Relaxed structures from a DFT study of these cases:
- a 2-atom Sb cluster on α-cristobalite SiO2(101) with 2.4 OSiMe3 and 2.4 OH per nm²
- a single Sb adatom on α-cristobalite SiO2(101) with 2.4 OSiMe3 and 2.4 OH per nm²
- a 3-atom Sb cluster on α-cristobalite SiO2(101) with 2.4 OSiMe3 and 2.4 OH per nm²
- a 4-atom Sb cluster on α-cristobalite SiO2(101) with 2.4 OSiMe3 and 2.4 OH per nm²
- a 5-atom Sb cluster on α-cristobalite SiO2(101) with 2.4 OSiMe3 and 2.4 OH per nm²
- a 6-atom Sb cluster on α-cristobalite SiO2(101) with 2.4 OSiMe3 and 2.4 OH per nm²

They can include metastable forms and reference structures, such as a clean host or a free molecule. Learned potentials proposed many of the starting structures, and made any amorphous part.

A slab (C12H48O64Sb3Si36, net moment 1 μB), relaxed in r2SCAN+rVV10 with the first 40 atoms held:
163
Lattice="12.8567 0 0 -2.0524 12.6918 0 0 0 30.6" pbc="T T F"
H 7.08 2.814 2
H 3.353 5.987 2
H -0.375 9.16 2
H 8.755 12.333 2
H 1.73 0.184 2.474
H 10.859 3.357 2.474
H 7.132 6.53 2.474
H 3.405 9.703 2.474
O 5.86 1.102 3.332
O 2.133 4.275 3.332
O 11.262 7.448 3.332
O 7.535 10.621 3.332
Si 6.589 2.542 3.355
Si 2.862 5.715 3.355
Si -0.866 8.888 3.355
Si 8.264 12.061 3.355
Si 2.254 0.294 3.843
O 9.266 0.518 3.774
Si 11.383 3.467 3.843
O 5.539 3.691 3.774
Si 7.656 6.64 3.843
O 1.812 6.864 3.774
Si 3.929 9.813 3.843
O 10.942 10.037 3.774
O 0 2.816 3.898
O 9.129 5.989 3.898
O 5.402 9.162 3.898
O 1.675 12.335 3.898
Si 5.232 0.017 4.345
O 2.383 1.84 4.29
Si 1.505 3.19 4.345
O 11.512 5.013 4.29
Si 10.634 6.363 4.345
O 7.785 8.186 4.29
Si 6.907 9.536 4.345
O 4.058 11.358 4.29
O 7.806 2.577 4.414
O 4.078 5.75 4.414
O 0.351 8.923 4.414
O 9.48 12.096 4.414
Si 9.103 1.722 4.835
Si 5.377 4.892 4.847
Si 1.648 8.068 4.841
O 10.41 2.671 4.866
O 6.681 5.846 4.866
O 2.957 9.016 4.866
Si 10.778 11.235 4.855
O -0.774 12.191 4.866
O 5.271 0.636 5.836
O 1.533 3.803 5.847
O 10.669 7.005 5.828
O 6.936 10.155 5.844
O 8.877 1.118 6.308
O 5.187 4.297 6.334
O 1.428 7.483 6.325
O 10.592 10.641 6.348
O 9.608 5.078 7.221
Si 4.84 0.199 7.327
O 0.495 1.891 7.297
Si 10.248 6.561 7.321
O 5.865 8.24 7.257
Si 6.507 9.722 7.34
O 2.12 11.419 7.26
Si 1.129 3.376 7.353
O 11.1 0.573 7.636
Si 9.604 1.161 7.744
O 7.379 3.773 7.745
O 3.63 6.931 7.672
Si 5.869 4.335 7.799
Si 2.134 7.524 7.774
O -0.11 10.103 7.806
Si -1.62 10.672 7.834
O 3.737 1.232 7.892
O 9.14 7.573 7.914
O 5.401 10.738 7.94
O 0.021 4.388 7.957
O 6.122 0.256 8.303
Si 12.549 0.888 8.282
O 9.704 2.675 8.31
O 2.413 3.441 8.329
Si 8.885 4.065 8.258
O 11.537 6.607 8.287
Si 5.1 7.235 8.269
O 7.77 9.764 8.339
Si 1.394 10.422 8.314
O 5.922 5.848 8.38
O 2.217 9.03 8.366
O -1.554 12.187 8.41
O 8.736 0.25 8.742
O 5 3.404 8.784
O 1.276 6.599 8.769
O 10.343 9.755 8.818
Si 5.32 12.079 8.846
Si 3.643 2.528 8.854
Si -0.086 5.733 8.855
Si 8.994 8.863 8.888
O 12.434 1.495 9.784
O 8.947 4.658 9.765
O 5.043 7.84 9.774
O 1.445 11.034 9.817
H 12.064 2.377 9.895
H 4.64 8.704 9.903
H 8.422 5.436 9.974
H 1.069 11.906 9.977
O 3.405 2.028 10.362
O -0.313 5.358 10.4
O 8.716 8.368 10.384
O 5.127 11.711 10.397
H 7.626 2.149 10.629
H -0.104 8.457 10.562
H 5.931 1.762 10.928
H 11.053 8.084 10.869
H 3.852 5.03 11.124
H 6.734 6.061 11.094
C -0.802 8.034 11.291
H 6.374 9.892 11.287
H 9.838 0.4 11.354
C 6.934 1.709 11.352
H 0.976 3.727 11.376
H 2.146 6.825 11.647
H 5.244 4.092 11.665
Si -0.269 6.321 11.766
Si 7.984 8.074 11.844
Si 5.387 12.652 11.755
Si 3.197 2.74 11.856
C 4.195 4.313 11.875
C 7.405 6.305 11.923
H 0.849 2.071 11.963
H 8.205 5.566 11.979
C 1.381 3.016 12.096
C 6.514 9.184 12.104
Sb -1.48 11.715 12.115
C 9.253 -0.001 12.186
H 6.962 2.34 12.245
H 5.599 8.597 12.194
H -0.773 8.685 12.168
C 1.462 6.49 12.431
H 7.614 11.716 12.445
H 10.452 5.396 12.592
H 4.144 4.809 12.847
H 6.809 6.195 12.834
H 3.316 11.791 12.77
H 1.862 5.575 12.863
H 3.413 0.553 12.982
H 9.408 0.665 13.041
C 11.469 5.468 12.983
H 6.639 9.757 13.025
H 1.168 3.383 13.103
C 4.354 11.881 13.095
H 4.889 1.5 13.196
C 3.803 1.56 13.157
H 11.825 4.449 13.156
H 1.459 7.258 13.211
H 10.077 7.748 13.172
C 9.206 8.399 13.206
H 9.557 9.435 13.173
H 4.715 10.879 13.326
H 11.433 5.979 13.947
H 4.37 12.467 14.016
H 3.447 1.874 14.142
H 8.712 8.251 14.172
Sb 12.582 0.092 14.463
Sb -0.437 10.877 14.654

A slab (C12H48O64Sb3Si36, net moment 1 μB), relaxed in r2SCAN+rVV10 with the first 40 atoms held:
163
Lattice="12.8567 0 0 -2.0524 12.6918 0 0 0 30.6" pbc="T T F"
H 7.08 2.814 2
H 3.353 5.987 2
H -0.375 9.16 2
H 8.755 12.333 2
H 1.73 0.184 2.474
H 10.859 3.357 2.474
H 7.132 6.53 2.474
H 3.405 9.703 2.474
O 5.86 1.102 3.332
O 2.133 4.275 3.332
O 11.262 7.448 3.332
O 7.535 10.621 3.332
Si 6.589 2.542 3.355
Si 2.862 5.715 3.355
Si -0.866 8.888 3.355
Si 8.264 12.061 3.355
Si 2.254 0.294 3.843
O 9.266 0.518 3.774
Si 11.383 3.467 3.843
O 5.539 3.691 3.774
Si 7.656 6.64 3.843
O 1.812 6.864 3.774
Si 3.929 9.813 3.843
O 10.942 10.037 3.774
O 0 2.816 3.898
O 9.129 5.989 3.898
O 5.402 9.162 3.898
O 1.675 12.335 3.898
Si 5.232 0.017 4.345
O 2.383 1.84 4.29
Si 1.505 3.19 4.345
O 11.512 5.013 4.29
Si 10.634 6.363 4.345
O 7.785 8.186 4.29
Si 6.907 9.536 4.345
O 4.058 11.358 4.29
O 7.806 2.577 4.414
O 4.078 5.75 4.414
O 0.351 8.923 4.414
O 9.48 12.096 4.414
Si 9.103 1.723 4.833
Si 5.377 4.892 4.847
Si 1.648 8.068 4.84
O 10.411 2.67 4.867
O 6.681 5.846 4.866
O 2.957 9.015 4.866
Si 10.778 11.234 4.856
O -0.775 12.191 4.866
O 5.271 0.638 5.835
O 1.534 3.801 5.848
O 10.673 7.004 5.829
O 6.931 10.155 5.846
O 8.876 1.12 6.306
O 5.189 4.296 6.334
O 1.423 7.481 6.323
O 10.593 10.637 6.348
O 9.61 5.069 7.208
O 5.862 8.23 7.248
O 2.115 11.412 7.24
Si 4.835 0.191 7.321
O 0.492 1.886 7.294
Si 10.247 6.553 7.319
Si 6.5 9.713 7.339
Si 1.127 3.371 7.352
O 11.098 0.572 7.634
Si 9.602 1.159 7.742
O 3.624 6.924 7.669
O 7.379 3.776 7.753
Si 5.866 4.33 7.801
Si 2.129 7.52 7.772
O -0.112 10.099 7.815
Si -1.623 10.666 7.837
O 3.731 1.219 7.894
O 9.136 7.562 7.912
O 0.022 4.385 7.955
O 5.395 10.724 7.951
O 6.115 0.243 8.299
Si 12.547 0.884 8.282
O 9.698 2.67 8.316
O 2.411 3.431 8.329
Si 8.889 4.066 8.257
O 11.531 6.598 8.291
Si 5.093 7.231 8.265
O 7.765 9.753 8.336
Si 1.397 10.421 8.307
O 5.91 5.843 8.387
O 2.216 9.027 8.361
O -1.56 12.181 8.41
O 8.732 0.242 8.731
O 4.999 3.39 8.778
O 1.27 6.599 8.77
O 10.337 9.747 8.817
Si 5.316 12.074 8.846
Si 3.64 2.518 8.853
Si -0.087 5.727 8.856
Si 8.989 8.852 8.885
O 12.434 1.493 9.783
O 8.963 4.671 9.759
O 5.037 7.85 9.765
O 1.469 11.042 9.804
H 12.07 2.377 9.896
H 4.625 8.711 9.887
H 8.457 5.465 9.954
H 1.132 11.93 9.963
O 3.401 2.017 10.362
O -0.309 5.338 10.397
O 8.704 8.353 10.381
O 5.131 11.729 10.404
H 7.653 2.16 10.557
H -0.168 8.437 10.644
H 5.97 1.797 10.944
H 10.985 8.032 10.895
H 3.726 5.055 11.042
H 6.669 6.056 10.99
H 6.344 9.872 11.239
H 9.878 0.463 11.28
C 6.992 1.743 11.322
C -0.881 7.983 11.34
H 0.921 3.645 11.39
H 5.169 4.175 11.553
Si 5.446 12.689 11.738
Si 3.186 2.758 11.843
C 4.121 4.367 11.795
Si -0.332 6.265 11.787
C 7.305 6.287 11.849
H 2.065 6.865 11.785
Si 7.933 8.04 11.818
H 8.086 5.53 11.942
H 0.86 2.001 12.022
C 9.326 0.015 12.109
C 1.364 2.964 12.117
C 6.503 9.201 12.082
Sb -1.346 11.693 12.109
H 7.069 2.396 12.197
H -0.884 8.604 12.241
H 5.579 8.642 12.238
H 7.693 11.717 12.29
H 10.38 5.278 12.512
C 1.369 6.455 12.52
H 6.665 6.188 12.731
H 4.088 4.882 12.758
H 3.393 11.865 12.812
C 11.383 5.353 12.938
H 1.791 5.531 12.911
H 3.499 0.623 13.037
H 9.519 0.625 12.997
H 6.679 9.813 12.968
H 1.161 3.349 13.12
H 11.752 4.335 13.085
C 4.437 11.957 13.119
C 3.869 1.645 13.163
H 4.957 1.613 13.167
H 9.956 7.567 13.204
C 9.134 8.28 13.215
H 9.559 9.285 13.197
H 1.306 7.172 13.344
H 4.794 10.959 13.375
H 11.309 5.828 13.919
H 4.47 12.571 14.021
H 3.537 1.988 14.147
H 8.599 8.162 14.162
Sb 0.24 10.716 14.292
Sb 10.716 11.942 14.683

A slab (C12H48O64Sb3Si36, net moment 1 μB), relaxed in PBEsol with the first 40 atoms held:
163
Lattice="12.8567 0 0 -2.0524 12.6918 0 0 0 30.6" pbc="T T F"
H 7.08 2.814 2
H 3.353 5.987 2
H -0.375 9.16 2
H 8.755 12.333 2
H 1.73 0.184 2.474
H 10.859 3.357 2.474
H 7.132 6.53 2.474
H 3.405 9.703 2.474
O 5.86 1.102 3.332
O 2.133 4.275 3.332
O 11.262 7.448 3.332
O 7.535 10.621 3.332
Si 6.589 2.542 3.355
Si 2.862 5.715 3.355
Si -0.866 8.888 3.355
Si 8.264 12.061 3.355
Si 2.254 0.294 3.843
O 9.266 0.518 3.774
Si 11.383 3.467 3.843
O 5.539 3.691 3.774
Si 7.656 6.64 3.843
O 1.812 6.864 3.774
Si 3.929 9.813 3.843
O 10.942 10.037 3.774
O 0 2.816 3.898
O 9.129 5.989 3.898
O 5.402 9.162 3.898
O 1.675 12.335 3.898
Si 5.232 0.017 4.345
O 2.383 1.84 4.29
Si 1.505 3.19 4.345
O 11.512 5.013 4.29
Si 10.634 6.363 4.345
O 7.785 8.186 4.29
Si 6.907 9.536 4.345
O 4.058 11.358 4.29
O 7.806 2.577 4.414
O 4.078 5.75 4.414
O 0.351 8.923 4.414
O 9.48 12.096 4.414
Si 9.106 1.721 4.849
Si 1.65 8.068 4.849
O 10.417 2.671 4.883
Si 5.378 4.89 4.86
O 6.688 5.845 4.882
O 2.964 9.016 4.882
Si 10.78 11.234 4.866
O -0.768 12.192 4.882
O 5.295 0.63 5.85
O 10.686 6.989 5.844
O 1.514 3.794 5.865
O 6.945 10.149 5.857
O 8.873 1.128 6.335
O 1.407 7.492 6.341
O 5.175 4.299 6.357
O 10.585 10.644 6.366
Si 4.876 0.173 7.348
O 0.524 1.866 7.346
O 9.658 5.037 7.258
Si 10.286 6.531 7.346
O 5.922 8.199 7.277
O 2.159 11.388 7.255
Si 1.148 3.361 7.39
Si 6.543 9.694 7.362
O 11.109 0.581 7.649
O 3.647 6.938 7.618
O 7.389 3.782 7.731
Si 9.605 1.157 7.779
Si 5.869 4.328 7.826
Si 2.149 7.525 7.779
O -0.089 10.102 7.789
O 3.761 1.194 7.932
O 9.159 7.531 7.944
Si -1.606 10.665 7.852
O 5.421 10.689 7.986
O 0.045 4.353 8.057
O 6.151 0.218 8.347
Si 12.552 0.878 8.336
O 2.461 3.435 8.337
Si 8.881 4.064 8.304
O 11.577 6.597 8.319
Si 5.097 7.229 8.286
Si 1.408 10.422 8.33
O 9.681 2.657 8.399
O 5.901 5.831 8.447
O 2.227 9.021 8.414
O 7.818 9.75 8.358
O -1.554 12.169 8.467
O 8.766 0.213 8.784
O 5.04 3.366 8.83
O 1.33 6.577 8.794
O 10.391 9.717 8.846
Si 3.668 2.501 8.891
Si -0.047 5.73 8.922
Si 9.033 8.831 8.915
Si 5.35 12.034 8.9
O 12.416 1.475 9.845
O 8.891 4.665 9.816
O 4.967 7.856 9.783
O 1.438 11.057 9.83
H 12.034 2.365 9.93
H 4.592 8.751 9.852
H 1.106 11.965 9.938
H 8.488 5.537 9.962
O 3.404 1.99 10.397
O 8.76 8.325 10.415
O -0.261 5.431 10.497
O 5.173 11.646 10.457
H 0.215 8.579 10.574
H 7.784 2.107 10.905
H 11.35 8.271 10.908
H 6.066 1.692 11.122
C -0.492 8.19 11.323
H 9.976 0.116 11.393
H 0.984 3.655 11.537
H 4.052 4.839 11.523
H 2.431 6.771 11.471
C 7.066 1.605 11.574
H 6.405 9.818 11.627
H 7.217 5.899 11.84
Si -0.017 6.458 11.815
Si 5.502 12.52 11.858
H 0.791 1.958 12.037
Si 3.18 2.535 11.966
H 5.771 8.193 11.955
Si 8.237 8.157 11.989
H 5.335 3.738 12.084
H 8.974 5.74 12.12
C 1.37 2.878 12.217
C 4.28 4.022 12.226
H -0.431 8.865 12.196
C 6.556 8.911 12.231
C 1.778 6.492 12.313
C 7.325 12.465 12.252
C 8.083 6.336 12.367
H 7.065 2.16 12.526
H 7.671 11.461 12.537
H 2.122 5.531 12.721
H 3.191 0.204 12.839
H 9.69 10.012 12.789
H 3.442 11.608 12.904
H 10.744 5.8 13.015
H 9.588 0.452 13.095
H 4.769 0.995 13.114
C 3.681 1.154 13.111
H 1.907 7.255 13.103
C 9.469 8.985 13.123
H 4.171 4.42 13.248
C 11.825 5.775 13.219
H 10.421 8.435 13.183
C 4.497 11.704 13.201
H 1.186 3.204 13.254
H 6.432 9.176 13.293
H -0.748 4.73 13.424
H 7.891 6.213 13.447
H 4.881 10.693 13.407
H 3.374 1.395 14.143
H -0.846 6.365 14.136
H 9.048 9.042 14.141
H 4.539 12.283 14.138
Sb 1.113 9.927 14.848
Sb -1.117 11.381 15.157
Sb -0.795 8.849 16.435

A slab (C12H48O64Sb3Si36, net moment 1 μB), relaxed in rev-vdW-DF2 with the first 40 atoms held:
163
Lattice="12.8567 0 0 -2.0524 12.6918 0 0 0 30.6" pbc="T T F"
H 7.08 2.814 2
H 3.353 5.987 2
H -0.375 9.16 2
H 8.755 12.333 2
H 1.73 0.184 2.474
H 10.859 3.357 2.474
H 7.132 6.53 2.474
H 3.405 9.703 2.474
O 5.86 1.102 3.332
O 2.133 4.275 3.332
O 11.262 7.448 3.332
O 7.535 10.621 3.332
Si 6.589 2.542 3.355
Si 2.862 5.715 3.355
Si -0.866 8.888 3.355
Si 8.264 12.061 3.355
Si 2.254 0.294 3.843
O 9.266 0.518 3.774
Si 11.383 3.467 3.843
O 5.539 3.691 3.774
Si 7.656 6.64 3.843
O 1.812 6.864 3.774
Si 3.929 9.813 3.843
O 10.942 10.037 3.774
O 0 2.816 3.898
O 9.129 5.989 3.898
O 5.402 9.162 3.898
O 1.675 12.335 3.898
Si 5.232 0.017 4.345
O 2.383 1.84 4.29
Si 1.505 3.19 4.345
O 11.512 5.013 4.29
Si 10.634 6.363 4.345
O 7.785 8.186 4.29
Si 6.907 9.536 4.345
O 4.058 11.358 4.29
O 7.806 2.577 4.414
O 4.078 5.75 4.414
O 0.351 8.923 4.414
O 9.48 12.096 4.414
Si 9.105 1.719 4.852
O 10.419 2.672 4.893
Si 5.378 4.888 4.865
O 6.689 5.846 4.893
Si 1.648 8.065 4.857
O 2.965 9.016 4.893
Si 10.779 11.23 4.875
O -0.766 12.191 4.892
O 10.685 7.012 5.837
O 5.286 0.634 5.851
O 1.52 3.808 5.863
O 6.93 10.162 5.857
O 8.868 1.108 6.332
O 1.404 7.473 6.346
O 5.173 4.278 6.358
O 10.584 10.624 6.374
O 9.611 5.068 7.229
Si 4.835 0.2 7.348
O 0.499 1.881 7.339
Si 10.244 6.564 7.333
O 5.861 8.231 7.279
O 2.114 11.409 7.281
Si 1.119 3.383 7.383
Si 6.491 9.728 7.361
O 11.108 0.538 7.658
O 3.63 6.883 7.657
Si 9.61 1.148 7.773
O 7.386 3.731 7.753
Si 5.874 4.314 7.827
Si 2.138 7.505 7.793
O -0.106 10.053 7.833
O 3.71 1.239 7.89
O 9.108 7.578 7.9
Si -1.618 10.65 7.869
O -0.009 4.383 8.005
O 5.366 10.739 7.966
Si 12.555 0.867 8.333
Si 8.891 4.056 8.285
O 11.52 6.626 8.334
Si 5.092 7.212 8.291
O 6.1 0.268 8.365
O 9.732 2.667 8.355
O 2.411 3.472 8.367
O 5.947 5.835 8.415
O 2.251 9.015 8.403
O 7.753 9.789 8.379
Si 1.4 10.405 8.351
O -1.522 12.169 8.454
O 8.736 0.246 8.788
O 5.009 3.389 8.838
O 1.281 6.591 8.813
Si 3.631 2.524 8.885
Si -0.101 5.737 8.911
Si 8.971 8.852 8.911
O 10.335 9.742 8.869
Si 5.308 12.077 8.9
O 12.419 1.463 9.848
O 8.93 4.659 9.801
O 4.982 7.812 9.806
H 4.538 8.671 9.915
O 1.44 11.018 9.867
H 11.997 2.333 9.953
H 8.461 5.493 9.971
H 1.069 11.906 10.011
O 3.384 1.99 10.392
O 8.676 8.3 10.395
O -0.323 5.394 10.477
O 5.145 11.709 10.467
H 0.047 8.533 10.554
H 7.896 2.198 10.795
H 11.181 8.195 10.84
H 6.168 1.825 10.994
H 3.874 4.991 11.229
H 10.027 0.156 11.286
C -0.676 8.143 11.288
H 6.287 9.819 11.435
C 7.157 1.733 11.466
H 0.9 3.588 11.488
H 6.909 5.942 11.561
H 2.271 6.804 11.604
H 5.255 4.009 11.765
Si -0.184 6.419 11.814
Si 5.549 12.638 11.819
Si 3.188 2.674 11.917
Si 8.056 8.112 11.937
C 4.201 4.247 11.971
H 0.852 1.928 12.119
H 8.576 5.635 12.135
H 5.598 8.341 12.137
H -0.658 8.83 12.15
C 1.361 2.9 12.209
C 7.707 6.298 12.233
C 6.451 9.033 12.183
C 7.389 12.54 12.166
H 7.151 2.324 12.397
C 1.582 6.523 12.414
H 7.718 11.534 12.464
H 10.537 5.61 12.819
H 1.938 5.588 12.863
H 9.62 9.8 12.872
H 3.486 11.837 12.916
H 3.453 0.443 12.956
H 9.694 0.538 12.99
H 4.149 4.721 12.964
C 11.586 5.676 13.138
H 4.928 1.414 13.197
C 3.833 1.455 13.171
H 1.179 3.287 13.224
H 1.645 7.306 13.187
H 10.218 8.162 13.218
C 9.313 8.778 13.151
H 6.459 9.501 13.178
C 4.539 11.92 13.219
H 7.323 6.187 13.26
H 11.927 4.656 13.374
H 4.887 10.913 13.485
H 11.627 6.271 14.064
H 4.585 12.548 14.122
H 3.478 1.725 14.178
H 8.861 8.827 14.155
Sb 0.945 10.252 14.505
Sb -1.333 11.713 14.715
Sb -0.964 9.238 16.143

A slab (C12H48O64Sb3Si36, net moment 1 μB), relaxed in PBEsol with the first 40 atoms held:
163
Lattice="12.8567 0 0 -2.0524 12.6918 0 0 0 30.6" pbc="T T F"
H 7.08 2.814 2
H 3.353 5.987 2
H -0.375 9.16 2
H 8.755 12.333 2
H 1.73 0.184 2.474
H 10.859 3.357 2.474
H 7.132 6.53 2.474
H 3.405 9.703 2.474
O 5.86 1.102 3.332
O 2.133 4.275 3.332
O 11.262 7.448 3.332
O 7.535 10.621 3.332
Si 6.589 2.542 3.355
Si 2.862 5.715 3.355
Si -0.866 8.888 3.355
Si 8.264 12.061 3.355
Si 2.254 0.294 3.843
O 9.266 0.518 3.774
Si 11.383 3.467 3.843
O 5.539 3.691 3.774
Si 7.656 6.64 3.843
O 1.812 6.864 3.774
Si 3.929 9.813 3.843
O 10.942 10.037 3.774
O 0 2.816 3.898
O 9.129 5.989 3.898
O 5.402 9.162 3.898
O 1.675 12.335 3.898
Si 5.232 0.017 4.345
O 2.383 1.84 4.29
Si 1.505 3.19 4.345
O 11.512 5.013 4.29
Si 10.634 6.363 4.345
O 7.785 8.186 4.29
Si 6.907 9.536 4.345
O 4.058 11.358 4.29
O 7.806 2.577 4.414
O 4.078 5.75 4.414
O 0.351 8.923 4.414
O 9.48 12.096 4.414
Si 9.106 1.72 4.848
O 10.416 2.672 4.883
Si 5.379 4.891 4.86
O 6.687 5.846 4.882
Si 1.65 8.068 4.851
O 2.963 9.016 4.882
Si 10.78 11.234 4.866
O -0.768 12.192 4.881
O 5.288 0.632 5.849
O 10.677 6.997 5.842
O 1.517 3.794 5.864
O 6.944 10.15 5.856
O 8.875 1.12 6.331
O 1.416 7.49 6.343
O 5.182 4.3 6.357
O 10.586 10.644 6.366
Si 4.867 0.183 7.348
O 9.649 5.047 7.251
Si 10.276 6.541 7.345
O 5.904 8.211 7.276
O 2.147 11.399 7.264
O 0.518 1.874 7.352
Si 1.145 3.368 7.388
Si 6.534 9.702 7.362
O 11.111 0.566 7.651
O 7.393 3.778 7.748
O 3.644 6.931 7.65
Si 9.61 1.154 7.772
Si 5.875 4.331 7.827
Si 2.147 7.528 7.788
O -0.093 10.095 7.799
O 3.755 1.207 7.933
Si -1.609 10.665 7.853
O 0.043 4.369 8.042
O 9.15 7.537 7.953
O 5.418 10.707 7.982
O 6.145 0.235 8.342
Si 12.552 0.875 8.336
O 2.454 3.445 8.341
Si 8.893 4.061 8.299
O 11.569 6.609 8.314
Si 5.102 7.232 8.295
Si 1.404 10.424 8.336
O 9.704 2.659 8.375
O 5.915 5.837 8.443
O 2.232 9.028 8.412
O 7.803 9.754 8.364
O -1.546 12.171 8.464
O 8.761 0.228 8.785
O 5.036 3.379 8.83
O 1.317 6.593 8.806
O 10.378 9.727 8.847
Si 3.665 2.514 8.892
Si -0.057 5.74 8.916
Si 9.022 8.839 8.922
Si 5.344 12.052 8.896
O 12.412 1.468 9.848
O 8.932 4.645 9.816
O 5.002 7.852 9.798
O 1.432 11.052 9.839
H 12.036 2.361 9.933
H 4.618 8.743 9.879
H 8.469 5.48 10
H 1.09 11.955 9.953
O 3.406 2.007 10.402
O 8.753 8.353 10.43
O -0.284 5.42 10.483
O 5.159 11.667 10.452
H 0.06 8.553 10.601
H 7.714 2.124 10.851
H 11.202 8.227 10.956
H 5.997 1.714 11.09
H 9.916 0.241 11.447
H 3.971 4.931 11.412
H 6.928 5.973 11.407
C -0.634 8.154 11.358
C 7.001 1.636 11.535
H 0.971 3.69 11.48
H 6.421 9.879 11.483
H 2.303 6.816 11.6
Si -0.137 6.424 11.83
Si 3.181 2.62 11.947
Si 8.107 8.091 11.944
Si 5.443 12.558 11.852
H 0.804 2.005 12.027
H 5.302 3.884 11.962
C 4.244 4.141 12.128
H 8.549 5.595 12.089
C 7.692 6.284 12.142
H 5.66 8.395 12.091
C 1.366 2.941 12.183
H -0.566 8.822 12.234
C 6.535 9.052 12.199
C 7.261 12.539 12.281
C 1.631 6.502 12.414
H 7.009 2.211 12.476
H 7.632 11.534 12.532
H 1.996 5.547 12.816
H 10.585 5.622 12.837
H 3.362 11.658 12.856
H 3.202 0.35 12.96
H 4.791 1.136 13.143
H 4.154 4.566 13.141
C 11.644 5.649 13.139
H 7.229 6.154 13.135
H 9.623 9.684 13.104
H 9.488 0.497 13.155
C 3.706 1.311 13.16
H 1.167 3.289 13.21
H 1.703 7.258 13.214
H 10.281 8.027 13.195
C 9.354 8.616 13.227
H 6.529 9.477 13.216
C 4.413 11.744 13.174
H 11.968 4.612 13.322
H 4.784 10.729 13.378
Sb -1.887 12.155 13.811
H 11.716 6.201 14.091
H 4.439 12.313 14.117
H 3.428 1.615 14.183
H 8.909 8.502 14.231
Sb 0.158 10.582 15.039
Sb -1.655 11.994 16.478

A slab (C12H48O64Sb3Si36, net moment 1 μB), relaxed in rev-vdW-DF2 with the first 40 atoms held:
163
Lattice="12.8567 0 0 -2.0524 12.6918 0 0 0 30.6" pbc="T T F"
H 7.08 2.814 2
H 3.353 5.987 2
H -0.375 9.16 2
H 8.755 12.333 2
H 1.73 0.184 2.474
H 10.859 3.357 2.474
H 7.132 6.53 2.474
H 3.405 9.703 2.474
O 5.86 1.102 3.332
O 2.133 4.275 3.332
O 11.262 7.448 3.332
O 7.535 10.621 3.332
Si 6.589 2.542 3.355
Si 2.862 5.715 3.355
Si -0.866 8.888 3.355
Si 8.264 12.061 3.355
Si 2.254 0.294 3.843
O 9.266 0.518 3.774
Si 11.383 3.467 3.843
O 5.539 3.691 3.774
Si 7.656 6.64 3.843
O 1.812 6.864 3.774
Si 3.929 9.813 3.843
O 10.942 10.037 3.774
O 0 2.816 3.898
O 9.129 5.989 3.898
O 5.402 9.162 3.898
O 1.675 12.335 3.898
Si 5.232 0.017 4.345
O 2.383 1.84 4.29
Si 1.505 3.19 4.345
O 11.512 5.013 4.29
Si 10.634 6.363 4.345
O 7.785 8.186 4.29
Si 6.907 9.536 4.345
O 4.058 11.358 4.29
O 7.806 2.577 4.414
O 4.078 5.75 4.414
O 0.351 8.923 4.414
O 9.48 12.096 4.414
Si 9.105 1.719 4.851
O 10.418 2.672 4.893
Si 5.379 4.888 4.865
O 6.689 5.847 4.892
Si 1.648 8.065 4.858
O 2.965 9.016 4.893
Si 10.78 11.23 4.876
O -0.766 12.192 4.892
O 5.276 0.639 5.849
O 10.677 7.016 5.837
O 1.532 3.806 5.861
O 6.934 10.161 5.858
O 8.865 1.103 6.328
O 1.405 7.47 6.347
O 5.183 4.28 6.358
O 10.59 10.625 6.376
O 9.601 5.073 7.222
Si 4.82 0.206 7.346
O 0.485 1.888 7.323
Si 10.234 6.57 7.335
O 5.845 8.235 7.271
O 2.096 11.416 7.276
Si 1.115 3.386 7.378
Si 6.482 9.728 7.361
O 11.101 0.525 7.66
O 3.624 6.876 7.675
Si 9.607 1.145 7.769
O 7.387 3.735 7.78
Si 5.874 4.32 7.832
Si 2.133 7.508 7.797
O 3.699 1.243 7.899
O 9.103 7.582 7.915
O -0.11 10.052 7.861
Si -1.62 10.654 7.876
O -0.01 4.4 7.976
O 5.36 10.748 7.956
Si 12.549 0.873 8.323
O 9.741 2.667 8.336
Si 8.901 4.058 8.287
O 11.51 6.631 8.335
Si 5.089 7.218 8.295
O 6.09 0.275 8.355
O 2.393 3.466 8.38
O 5.948 5.842 8.417
O 2.256 9.022 8.393
O 7.736 9.783 8.389
Si 1.402 10.41 8.36
O -1.525 12.177 8.455
O 8.725 0.255 8.787
O 4.999 3.398 8.834
O 1.267 6.608 8.823
Si 3.624 2.529 8.894
Si -0.107 5.741 8.901
Si 8.963 8.858 8.925
O 10.323 9.754 8.874
Si 5.296 12.085 8.892
O 12.418 1.479 9.836
O 8.978 4.652 9.804
O 4.996 7.825 9.809
H 12.011 2.356 9.939
H 4.535 8.675 9.922
O 1.466 11.015 9.876
H 8.486 5.467 10.001
H 1.131 11.914 10.036
O 3.396 2.005 10.408
O 8.683 8.325 10.421
O -0.33 5.357 10.455
O 5.121 11.717 10.457
H 7.768 2.187 10.716
H -0.121 8.502 10.668
H 11.022 8.085 10.915
H 6.051 1.822 11.004
H 3.805 5.054 11.143
H 6.737 5.969 11.186
H 9.938 0.332 11.321
H 6.29 9.838 11.339
C 7.06 1.744 11.433
C -0.839 8.046 11.369
H 0.923 3.652 11.453
H 5.228 4.127 11.672
H 2.145 6.851 11.712
Si -0.287 6.327 11.838
Si 5.475 12.661 11.814
Si 3.199 2.74 11.913
C 4.172 4.339 11.895
Si 7.948 8.039 11.901
C 7.412 6.247 12.011
H 0.86 2 12.11
H 8.239 5.523 12.063
C 1.371 2.971 12.189
H 5.538 8.51 12.241
C 6.447 9.124 12.157
C 7.315 12.618 12.171
H 7.096 2.362 12.345
H -0.849 8.679 12.272
H 7.696 11.609 12.383
Sb -1.326 11.695 12.4
C 1.453 6.517 12.503
H 10.431 5.365 12.672
H 4.129 4.838 12.876
H 6.829 6.137 12.941
H 3.41 11.819 12.89
H 9.589 0.556 13.049
H 1.854 5.602 12.956
H 3.515 0.561 13.077
C 11.457 5.451 13.061
H 6.565 9.693 13.091
C 3.862 1.594 13.228
H 1.182 3.369 13.198
H 11.831 4.43 13.234
H 9.538 9.448 13.203
C 4.459 11.928 13.201
H 4.957 1.578 13.261
H 1.437 7.3 13.282
H 10.022 7.739 13.299
C 9.16 8.416 13.275
H 4.828 10.933 13.481
H 11.419 5.97 14.032
H 4.482 12.564 14.1
H 3.495 1.912 14.216
H 8.629 8.325 14.238
Sb 0.323 10.657 14.547
Sb 10.881 12.038 15.015
